DFT results

Q: What does GGA-PBEsol give for TaSr2RbO5 [Immm] (remark: doubtful: two programs disagree under PBEsol)?
A: The harmonic mean of the directional hole effective masses is 2.558 m0.

Q: What does HLE17 give for Zn2SrCs2S4 [C2/m] (remark: doubtful)?
A: The harmonic mean of the directional hole effective masses is 1.327 m0.

Task: estimate the r²SCAN result for AlGa2B3N2P4 [Cm].
Answer: harmonic mean of the directional hole effective masses 0.366 m0, shear modulus (VRH average) 101.6 GPa, Young's modulus (Voigt–Reuss–Hill average) 246.5 GPa, polycrystalline Poisson's ratio ν (Hill average) 0.213 and isotropic aggregate VP 8.693 km s⁻¹

Q: What does GGA-PBEsol give for GaAlNa2Te4 [I-42m]?
A: The harmonic mean of the directional hole effective masses is 0.461 m0, the shear modulus (VRH average) is 9.82 GPa, the Young's modulus (Voigt–Reuss–Hill average) is 26.12 GPa, the elastic tensor component C11 is 30.79 GPa and the elastic tensor component C12 is 27.16 GPa.

Task: estimate the TPSS result for RbClF [I4/mmm] (remark: doubtful).
Answer: harmonic mean of the directional hole effective masses 4.817 m0

Q: What does PBEsol+D3 give for K2AuH5 [I4mm]?
A: The harmonic mean of the directional hole effective masses is 2.166 m0.

Q: What does r²SCAN+D3(BJ) give for LuHOSe [P21/m] (remark: doubtful)?
A: The harmonic mean of the directional hole effective masses is 0.765 m0.

Q: What does GGA-PBEsol give for Zn2HgMgTeSe3 [Cm]?
A: The harmonic mean of the directional hole effective masses is 0.196 m0, the shear modulus (VRH average) is 19.18 GPa, the Young's modulus (Voigt–Reuss–Hill average) is 51.30 GPa, the maximum phonon frequency at Γ (simulation cell) is 295.6 1/cm, the energy of mixing ΔE_mix (reference states: MgHgZn2Se4 and MgHgZn2Te4, both in space group I-42m) is 8.698 meV per atom and the polycrystalline Poisson's ratio ν (Hill average) is 0.337.

Q: What does r²SCAN give for Cs2TeICl5 [I4mm]?
A: The harmonic mean of the directional hole effective masses is 1.571 m0.

Q: What does HSEsol give for Rb2SnZn2Te4 [C2/m] (remark: doubtful)?
A: The harmonic mean of the directional hole effective masses is 0.647 m0.

Task: estimate the r²SCAN result for HgMg3Se4 [R-3m].
Answer: harmonic mean of the directional hole effective masses 0.513 m0

Q: What does r²SCAN give for Sn2Ca6O [Fm-3m] (remark: doubtful)?
A: The harmonic mean of the directional hole effective masses is 0.578 m0.

Q: What does r²SCAN give for ZnSnSe2 [P63mc]?
A: The harmonic mean of the directional hole effective masses is 0.399 m0.

Q: What does r²SCAN give for InAl3PSb3 [Pmm2]?
A: The harmonic mean of the directional hole effective masses is 0.196 m0.

Q: What does GGA-PBEsol give for W2InLuO8 [P-3m1]?
A: The harmonic mean of the directional hole effective masses is 1.704 m0, the shear modulus (VRH average) is 13.95 GPa, the Young's modulus (Voigt–Reuss–Hill average) is 36.88 GPa, the elastic tensor component C11 is 76.81 GPa and the elastic tensor component C12 is 39.29 GPa.

Q: What does r²SCAN give for Al2Se5 [I4/m]?
A: The harmonic mean of the directional hole effective masses is 0.843 m0.

Task: estimate the r²SCAN+D3(BJ)-ATM result for BiAuSr2O6 [C2/m].
Answer: harmonic mean of the directional hole effective masses 2.899 m0

Task: estimate the r²SCAN result for barium triselenide [Aea2].
Answer: harmonic mean of the directional hole effective masses 0.675 m0 and maximum phonon frequency at Γ (simulation cell) 262.2 1/cm

Task: estimate the PBEsol+D3(BJ)+SOC result for ZnCdCa2Te2Se2 [Pmm2] (remark: doubtful).
Answer: harmonic mean of the directional hole effective masses 1.163 m0

Task: estimate the HSE result for Na2KSbO4 [I-42m] (remark: doubtful).
Answer: harmonic mean of the directional hole effective masses 5.529 m0

Q: What does HSE06+D3(BJ) give for GaAgP2Se4S2 [C2] (remark: doubtful)?
A: The harmonic mean of the directional hole effective masses is 0.585 m0.

Task: estimate the DFT-LDA result for Li2KF3 [I4/mmm].
Answer: harmonic mean of the directional hole effective masses 1.924 m0

Q: What does MS0 give for Hf2Se3S [P-3m1]?
A: The harmonic mean of the directional hole effective masses is 0.606 m0.

Task: estimate the GGA-PBEsol result for SnZrSe4 [I-4] (remark: doubtful).
Answer: harmonic mean of the directional hole effective masses 0.652 m0